1. monoclinic TiNb4Al (P2_1/m, monoclinic): r2SCAN meta-GGA real part ε1 of the complex permittivity for 633 nm light -8.1, imaginary part of the relative permittivity at 633 nm 24
2. tetragonal Zr2VPtN (P4/mmm, tetragonal): r2SCAN meta-GGA mean Bader effective charge QB of Zr 1.73 e, mean Bader effective charge QB of V 0.97 e, mean Bader effective charge QB of Pt -2.46 e, mean Bader effective charge QB of N -1.98 e
3. hexagonal BaMnS3 (P6_3/mmc, hexagonal): r2SCAN meta-GGA electron effective mass 0.72 m₀
4. tetragonal Cu2TaGe (P4/mmm, tetragonal): r2SCAN meta-GGA average volume per atom 13.9 Å3/atom
5. hexagonal SrAgSb (P6_3/mmc, hexagonal): r2SCAN+rVV10 Vzz(Sr) 0.21 ×10²¹ V/m², Sr-site field-gradient asymmetry parameter 0.00, size of the Sr NMR quadrupolar coupling CQ 1.55 MHz, highest nuclear quadrupole resonance frequency of strontium 0.259 MHz, Vzz(Ag) 16.1 ×10²¹ V/m², Ag-site field-gradient asymmetry parameter 0.00
6. rhombohedral Y3Zr3TaN8 (R-3m, rhombohedral): r2SCAN meta-GGA bandgap calculated with spin–orbit coupling (SOC) 0.00 eV
7. monoclinic Pu2SiO5 (C2/c, monoclinic): r2SCAN+U Vzz(Si) 0.88 ×10²¹ V/m², Si-site field-gradient asymmetry parameter 0.59
8. SrPdZn2Ge (Imm2): r2SCAN meta-GGA average volume per atom 19.9 Å3/atom